DFT results

PBEsol run on AuBiS2 [R-3m, rhombohedral], -1.5% biaxial strain parallel to (0001) finished: lowest optical phonon at the zone centre (negative if imaginary) = 42.95 cm⁻¹, mean electronic relative permittivity = 10.11, long-wavelength refractive index (mean over directions) = 3.180
PET-OMAD-S (machine-learned potential) run on K2LuTlI6 [R3] finished: lowest optical phonon at the zone centre (negative if imaginary) = 27.81 cm⁻¹
BEEF-vdW run on PbCdSn2Se4 [P2/m, monoclinic] finished: lowest optical phonon at the zone centre (negative if imaginary) = -26.46 cm⁻¹
PBEsol run on Ca2RuIrGaSi [Pmm2, orthorhombic], +6.75% shear deformation between [010] and [100] finished: lowest optical phonon at the zone centre (negative if imaginary) = 117.7 cm⁻¹
r2SCAN run on Al2NP [Pmc21], at 8 GPa finished: lowest optical phonon at the zone centre (negative if imaginary) = 137.4 cm⁻¹, mean lattice thermal conductivity at 300 K = 69.15 W/(m K), mean lattice thermal conductivity at 300 K with a single isotope of each element = 69.17 W/(m K)
PBEsol run on Zr2AuGa [Cmmm, orthorhombic] finished: lowest optical phonon at the zone centre (negative if imaginary) = 48.79 cm⁻¹
PBEsol run on LaCd2SnGe [I4mm, tetragonal] finished: lowest optical phonon at the zone centre (negative if imaginary) = 62.96 cm⁻¹, resistivity from phonons at 300 K (in the basal plane) = 33.73 μΩ cm, resistivity from phonons at 300 K (along c) = 19.81 μΩ cm, electron-phonon coupling constant λ = 0.483, electrons' mean free path at 300 K = 7.897 nm
r2SCAN run on La10MgCd [I4/mmm, tetragonal] finished: lowest optical phonon at the zone centre (negative if imaginary) = 37.25 cm⁻¹
PBEsol run on InAu2ZnAl [P3m1] finished: lowest optical phonon at the zone centre (negative if imaginary) = 45.03 cm⁻¹
PBEsol run on Zr2PdN [R-3m, rhombohedral] finished: lowest optical phonon at the zone centre (negative if imaginary) = 87.80 cm⁻¹, resistivity from phonons at 300 K (in the basal plane) = 60.88 μΩ cm, resistivity from phonons at 300 K (along c) = 165.4 μΩ cm, electron-phonon coupling constant λ = 1.079, electrons' mean free path at 300 K = 1.996 nm
MACE-MPA-0 (machine-learned potential) run on La2PdZnAs2O2 [P-4m2, tetragonal] finished: lowest optical phonon at the zone centre (negative if imaginary) = 56.89 cm⁻¹
PET-OMat-S (machine-learned potential) run on PtCd5 [P-62m, hexagonal] finished: lowest optical phonon at the zone centre (negative if imaginary) = 58.61 cm⁻¹
MACE-MPA-0 (machine-learned potential) run on MgPb3SeSTe2 [Pm, monoclinic] finished: lowest optical phonon at the zone centre (negative if imaginary) = 21.91 cm⁻¹
optB88-vdW run on Ca2BiBr [R-3m, rhombohedral] finished: lowest optical phonon at the zone centre (negative if imaginary) = 46.87 cm⁻¹
r2SCAN run on Mn2RuC6P6 [P-31m] (remark: not the ground state) finished: lowest optical phonon at the zone centre (negative if imaginary) = 45.34 cm⁻¹
r2SCAN run on NbFeNiSi2 [I-4m2, tetragonal], lattice fixed to that of ZrFeNiSi2 finished: lowest optical phonon at the zone centre (negative if imaginary) = 105.4 cm⁻¹
SevenNet-l3i5 (machine-learned potential) run on Li2Ga2SeTe3 [C2, monoclinic] finished: lowest optical phonon at the zone centre (negative if imaginary) = 49.98 cm⁻¹
r2SCAN+D3(BJ) run on V2Te [P4/nmm, tetragonal] finished: lowest optical phonon at the zone centre (negative if imaginary) = 23.32 cm⁻¹
HSE06+D3(BJ) run on Hf2SnSSe5 [P3m1, trigonal], [11-20] axis strained uniaxially by +2.4% finished: lowest optical phonon at the zone centre (negative if imaginary) = 21.92 cm⁻¹
r2SCAN run on In4GaP2Sb3 [R3m, rhombohedral] finished: lowest optical phonon at the zone centre (negative if imaginary) = 28.09 cm⁻¹
SevenNet-l3i5 (machine-learned potential) run on ScNbB2 [Amm2, orthorhombic] finished: lowest optical phonon at the zone centre (negative if imaginary) = 213.7 cm⁻¹
PBEsol run on Ga4NAs2Bi [I-42m, tetragonal] finished: lowest optical phonon at the zone centre (negative if imaginary) = 62.16 cm⁻¹
PET-OMat-S (machine-learned potential) run on CaMn2P2 [P-3m1] finished: lowest optical phonon at the zone centre (negative if imaginary) = 153.9 cm⁻¹
MACE-MPA-0 (machine-learned potential) run on TiRu2RhAl2 [Cmmm, orthorhombic], [010] axis strained uniaxially by -1.2% finished: lowest optical phonon at the zone centre (negative if imaginary) = 140.8 cm⁻¹
PBEsol0 run on Ba4N2FBr [R-3m, rhombohedral] finished: lowest optical phonon at the zone centre (negative if imaginary) = 27.74 cm⁻¹
r2SCAN+D4 run on Li2AlBSe4 [I-4, tetragonal] finished: lowest optical phonon at the zone centre (negative if imaginary) = 84.53 cm⁻¹, mean electronic relative permittivity = 5.128, long-wavelength refractive index (mean over directions) = 2.265, birefringence (extraordinary less ordinary index) = 0.048
r2SCAN run on Ga2Al3N3P2 [R3m, rhombohedral], under an applied pressure of 7.5 GPa finished: lowest optical phonon at the zone centre (negative if imaginary) = 66.13 cm⁻¹
PET-MAD-S 1.6 (machine-learned potential) run on BiAlF6 [R-3, rhombohedral], under an applied pressure of 8 GPa finished: lowest optical phonon at the zone centre (negative if imaginary) = 88.44 cm⁻¹
MACE-MPA-0 (machine-learned potential) run on In2GaN3 [P3m1, trigonal] finished: lowest optical phonon at the zone centre (negative if imaginary) = 47.09 cm⁻¹
PBEsol run on NaCaAsO4 [I-4, tetragonal] finished: lowest optical phonon at the zone centre (negative if imaginary) = 108.1 cm⁻¹, mean electronic relative permittivity = 2.533, long-wavelength refractive index (mean over directions) = 1.592, birefringence (extraordinary less ordinary index) = 0.066
PBEsol run on Ga3In2N4Sb [Imm2, orthorhombic] finished: lowest optical phonon at the zone centre (negative if imaginary) = 34.21 cm⁻¹
PET-OMAD-S (machine-learned potential) run on Ga3Al2N3P2 [R3m, rhombohedral] finished: lowest optical phonon at the zone centre (negative if imaginary) = 60.94 cm⁻¹